We ran HSE06 on monoclinic SrBiO₃ and found that its computed band gap is 1.19 eV. We ran r2SCAN on Cu3Au-type MnNi₃ and found that its formation energy is -0.20 eV/atom.